{"formula": "KAcSnS4", "sg": "No. 11", "xc": "r2SCAN+rVV10", "electron DOS mass mde [m_0]": 0.93, "conduction-band effective DOS at room temperature [per cm³]": 2.2e+19, "energy separation between the two lowest conduction bands [eV]": 0.11, "hole effective mass mh* [m_0]": 0.73, "mh* (DOS) [m_0]": 1.8, "NV (300 K) [per cm³]": 6.1e+19}
{"formula": "BaSr3Bi2O", "sg": "I4mm", "xc": "r2SCAN shifted to the HSE06 gap + spin-orbit coupling", "theoretical absorption onset relative to the band gap [eV]": 0.08, "lowest photon energy with direct absorption coefficient α_dir ≥ 10 μm⁻¹ [eV]": 1.89, "589 nm absorption coefficient due to k-conserving transitions [per μm]": 13, "theoretical maximum power conversion efficiency of a 0.5 μm thick solar cell from direct absorption [%]": 22.1}
{"formula": "Y2Ni15Zn2", "sg": "No. 166", "xc": "DFT-r2SCAN", "elastic constant C11 [GPa]": 273, "elastic constant C12 [GPa]": 123, "elastic constant C13 [GPa]": 102, "elastic constant C33 [GPa]": 315, "elastic constant C44 [GPa]": 67.2, "elastic constant C14 [GPa]": -3.5}
{"formula": "Ni2HfTe3", "sg": "No. 11", "xc": "r2SCAN+rVV10", "Vzz(Hf) [×10²¹ V/m²]": 11.0, "electric field gradient asymmetry η at the hafnium nucleus": 0.83, "Hf NQCC (absolute value) [MHz]": 898, "highest pure quadrupole resonance frequency of hafnium [MHz]": 178}
{"formula": "double perovskite Sr2DyRuO6", "xc": "DFT-r2SCAN", "average atomic basin volume of strontium from Bader analysis [Å^3]": 16.4, "average atomic basin volume of dysprosium from Bader analysis [Å^3]": 12.8, "average atomic basin volume of ruthenium from Bader analysis [Å^3]": 9.7, "average atomic basin volume of oxygen from Bader analysis [Å^3]": 13.6}
{"formula": "winstanleyite (TiTe3O8)", "xc": "DFT-HSE06", "theoretical direct band gap [eV]": 4.13, "theoretical band gap including spin-orbit coupling [eV]": 4.06, "theoretical spin-orbit-corrected direct band-gap energy [eV]": 4.06}
{"formula": "PrPdIn", "sg": "No. 189", "xc": "DFT-r2SCAN", "Pr 5d contribution to N(EF) in states per eV per Pr atom": 1.19, "Pd 4d contribution to N(EF) in states per eV per Pd atom": 0.25, "In 5s contribution to N(EF) in states per eV per In atom": 0.049, "In 5p contribution to N(EF) in states per eV per In atom": 1.01}
{"formula": "LiPuO2(AsO4)", "sg": "No. 2", "xc": "DFT-r2SCAN", "NV (300 K) [per cm³]": 5.9e+20, "energy separation to the next valence band of the same spin [eV]": 0.04, "absolute VBM↑–VBM↓ separation [eV]": 0.49}
{"formula": "LuCoSn", "sg": "No. 62", "xc": "DFT-r2SCAN", "elastic constant C11 [GPa]": 130, "elastic constant C12 [GPa]": 44.5, "elastic constant C13 [GPa]": 47.7, "elastic constant C22 [GPa]": 176, "elastic constant C23 [GPa]": 57.2, "elastic constant C33 [GPa]": 132}
{"formula": "A15 Cr3Ge", "xc": "DFT-r2SCAN", "Cr 3d orbital occupancy per atom": 5.2, "DOS-weighted average of E − EF over occupied Cr 3d states [eV]": -2.46, "Ge 4s orbital occupancy per atom": 1.3, "DOS-weighted average of E − EF over occupied Ge 4s states [eV]": -10.28, "Ge 4p orbital occupancy per atom": 3.2, "DOS-weighted average of E − EF over occupied Ge 4p states [eV]": -4.39}
{"formula": "HfPdGa", "sg": "No. 189", "xc": "DFT-r2SCAN", "Hf 5d contribution to N(EF) in states per eV per Hf atom": 0.42, "Pd 4d contribution to N(EF) in states per eV per Pd atom": 0.12, "Ga 4s contribution to N(EF) in states per eV per Ga atom": 0.020, "Ga 4p contribution to N(EF) in states per eV per Ga atom": 0.12}
{"formula": "La2CuIn2", "sg": "No. 12", "xc": "DFT-r2SCAN", "interband imaginary permittivity ε″ at 3 eV": 8.9, "interband imaginary permittivity ε″ at 5 eV": 7.5}
{"formula": "Ti3Cu2Au2", "sg": "No. 139", "xc": "DFT-r2SCAN", "Vzz(Cu) [×10²¹ V/m²]": -1.37, "electric field gradient asymmetry η at the copper nucleus": 0.00, "Cu NQCC (absolute value) [MHz]": 7.26, "highest pure quadrupole resonance frequency of copper [MHz]": 3.63}
{"formula": "Gd6WO12", "sg": "No. 148", "xc": "DFT-r2SCAN", "conduction-band effective mass [m_0]": 9.90}
{"formula": "PtS2", "sg": "R-3m", "xc": "r2SCAN+rVV10", "theoretical volume deformation potential of the minimum direct band gap [eV]": 3.17, "K [GPa]": 22.6}
{"formula": "YbAgAuSi2", "sg": "I-4m2", "xc": "DFT-r2SCAN", "interband ε2 averaged over 800–2500 nm": 34}
{"formula": "BaPt2InSn", "sg": "No. 129", "case": "Sn-119 Mossbauer data", "xc": "DFT-r2SCAN", "isomeric shift of Sn referred to CaSnO3 or SnO2 [mm/s]": 1.85, "Sn quadrupole splitting [mm/s]": 0.63, "Vzz(Sn) [×10²¹ V/m²]": -7.64, "electric field gradient asymmetry η at the tin nucleus": 0.00}
{"formula": "Ni3Pd3Pt", "sg": "No. 148", "xc": "DFT-r2SCAN", "magnetisation μ0M [T]": 0.50, "spin polarization P at the Fermi energy [%]": -72}
{"formula": "ordered CuTe0.5S0.5", "sg": "No. 115", "xc": "DFT-r2SCAN", "Cu 3d orbital occupancy per atom": 9.6, "DOS-weighted average of E − EF over occupied Cu 3d states [eV]": -2.69, "Te 5s orbital occupancy per atom": 1.8, "DOS-weighted average of E − EF over occupied Te 5s states [eV]": -11.49, "Te 5p orbital occupancy per atom": 4.4, "DOS-weighted average of E − EF over occupied Te 5p states [eV]": -2.99}
{"formula": "K2NpHfS4", "sg": "No. 10", "xc": "DFT-r2SCAN", "total DOS at the Fermi energy calculated with SOC [per eV per atom]": 0.38}
{"formula": "Ag2PdIrF8", "sg": "P-1", "xc": "DFT-r2SCAN", "average Ag Bader charge [e]": 0.88, "average Pd Bader charge [e]": 1.14, "average Ir Bader charge [e]": 2.13, "average F Bader charge [e]": -0.63}
{"formula": "Ag2HgRuF8", "sg": "No. 10", "xc": "DFT-HSE06", "theoretical direct band gap [eV]": 2.41}
{"formula": "K2TiTeO6", "sg": "R3", "xc": "DFT-r2SCAN", "electron DOS mass mde [m_0]": 2.2, "conduction-band effective DOS at room temperature [per cm³]": 8.4e+19, "energy separation between the two lowest conduction bands [eV]": 1.37, "hole effective mass mh* [m_0]": 22, "mh* (DOS) [m_0]": 29, "NV (300 K) [per cm³]": 4e+21}
{"formula": "FeCo2Ni9", "sg": "P4/mmm", "xc": "DFT-r2SCAN", "interband imaginary permittivity ε″ at 0.5 eV": 37, "interband imaginary permittivity ε″ at 0.75 eV": 34, "interband imaginary permittivity ε″ at 1 eV": 33, "interband imaginary permittivity ε″ at 1.25 eV": 34, "interband imaginary permittivity ε″ at 1.5 eV": 33, "interband imaginary permittivity ε″ at 2 eV": 26}